First-principles data

A Si atom (in BrSi; bonded to Br, and to 4 Co of the surface) of reacted SiBr4 (split into BrSi (on Co) and 3 × Br (on Co)) on adsorbate-free Co(0001) (adsorbed at an areal density of 1.19/nm²) was studied in r2SCAN+rVV10 (remark: other products may be lower), where its silicon–bromine bond length equals 2.20 Å, its distance from Si to the nearest surface Co atom equals 2.17 Å, its maximum bond length r_max(Si–Co_surf) equals 2.63 Å and its perpendicular height above the outermost heavy atom of the adsorbate-free substrate equals 1.7 Å.